A neutral vacancy on the Cl sublattice (next to 1 Fr and 5 Tl) in Tl2FrCl3 (I4/mmm) (30 atoms per supercell, pure elements as reference) was studied in r2SCAN+rVV10, where its formation energy equals 3.6 eV.
A neutral Al vacancy (4-fold site) in Sr2Pt4CuAl3 (P-4m2) (30-atom cell, from the pure elements) was studied in GGA-PBEsol, where its formation energy equals 2.1 eV.
Within optB88-vdW, a neutral vacancy on the Ir sublattice in IrPTe (P2_13) (24 atoms per supercell, pure elements as reference) (remark: doubtful: it includes the strain energy of another functional's geometry) is found to have a formation energy of 3.6 eV.
A neutral vacancy on the Pt sublattice (site 2 of 4) in Pt9TaY2 (P4/mmm) (24 atoms per supercell, pure elements as reference) was studied in r2SCAN+SOC (remark: doubtful: it includes the strain energy of another functional's geometry), where its formation energy equals 1.4 eV.
A neutral vacancy on the Ni sublattice in Ni4RuTa (F-43m) (24 atoms per supercell, pure elements as reference) was studied in GGA-PBEsol, where its formation energy equals 1.7 eV.
Neutral P on the Al site (site 1 of 2) in Al2Ga4PAs5 (P1) (24 atoms per supercell, pure elements as reference) was studied in r²SCAN (remark: doubtful), where its formation energy equals 3.1 eV.
Neutral Sn on the Te site (3-fold site) in SnGe4Se3Te2 (Cm) (30 atoms per supercell, pure elements as reference) was studied in r²SCAN, where its formation energy equals 1.3 eV.
A neutral vacancy on the I sublattice in PdK5O2I (P4/mmm) (36 atoms per supercell, pure elements as reference) was studied in SevenNet-l3i5 (machine-learned potential), where its formation energy equals 3.5 eV.
Within r²SCAN, the neutral S self-interstitial in ZnCd5STe5 (Pmm2) (24 atoms per supercell, pure elements as reference) is found to have a formation energy of 0.9 eV.
A neutral Li interstitial in SnCd3Pb4Se8 (Pm) (32 atoms per supercell, pure elements as reference) was studied in r²SCAN, where its formation energy equals -0.4 eV.
Neutral S on the Mo site in MoNbS2Se2 (P-6m2) (24 atoms per supercell, pure elements as reference) was studied in DFT-LDA (remark: doubtful: it includes the strain energy of another functional's geometry), where its formation energy equals 4.0 eV.
Within optB88-vdW, neutral Rh on the Ru site (site 11 of 11) in RhRu15 (Amm2) (supercell of 48 atoms, under ruthenium-rich conditions) (remark: doubtful: it includes the strain energy of another functional's geometry) is found to have a formation energy of 0.0 eV.
Neutral Ti on the Si site in PtTiSi (P6_3mc) (36 atoms per supercell, pure elements as reference) was studied in MACE-MPA-0 (machine-learned potential), where its formation energy equals 1.5 eV.
Within HSE, a neutral vacancy on the Zn sublattice (site 2 of 2) in ZnHgMgS3 (P3m1) (48 atoms per supercell, pure elements as reference) (remark: doubtful: it includes the strain energy of another functional's geometry) is found to have a formation energy of 4.9 eV.
Neutral Al on the Y site in Al2ScYN4 (P2/m) (32 atoms per supercell, pure elements as reference) was studied in r²SCAN, where its formation energy equals 0.8 eV.
A neutral vacancy on the Zn sublattice in ZnRh3Nb2 (P4/mmm) (24 atoms per supercell, pure elements as reference) was studied in GGA-PBEsol, where its formation energy equals 2.4 eV.
A neutral B interstitial in Al3CuRu2 (P4/nmm) (24 atoms per supercell, pure elements as reference) was studied in GGA-PBEsol, where its formation energy equals 3.0 eV.
A neutral Zn-on-Mg antisite (site 1 of 2) in Mg2Cd3Zn3O8 (Pm) (32-atom cell, from the pure elements) was studied in r2SCAN+rVV10, where its formation energy equals 2.5 eV.
A neutral Zr vacancy (site 2 of 2) in ScHfZr6 (P-6m2) (24-atom cell, from the pure elements) was studied in DFT-LDA (remark: doubtful: it includes the strain energy of another functional's geometry), where its formation energy equals 2.8 eV.
A neutral vacancy on the Mg sublattice in half-Heusler CuMgSb (24 atoms per supercell, pure elements as reference) was studied in SevenNet-0 (machine-learned potential), where its formation energy equals 1.1 eV.
A neutral vacancy on the Ga sublattice (site 1 of 3) in Al3Ga3P4As2 (P3m1) (48 atoms per supercell, pure elements as reference) was studied in DFT-LDA (remark: doubtful: it includes the strain energy of another functional's geometry), where its formation energy equals 4.4 eV.
A neutral vacancy on the Sc sublattice (site 5 of 6) in InSc6YN8 (R3m) (48 atoms per supercell, pure elements as reference) was studied in r2SCAN+D3(BJ)-ATM (remark: doubtful: it includes the strain energy of another functional's geometry), where its formation energy equals 10.3 eV.
A neutral vacancy on the Zr sublattice (site 1 of 7) in Zr7C3N4 (Cm) (42 atoms per supercell, pure elements as reference) was studied in HSE (remark: doubtful: it includes the strain energy of another functional's geometry), where its formation energy equals 6.4 eV.
Within TM, a neutral Al interstitial in In6AlSb7 (Imm2) (28-atom cell, from the pure elements) (remark: doubtful: it includes the strain energy of another functional's geometry) is found to have a formation energy of 1.9 eV.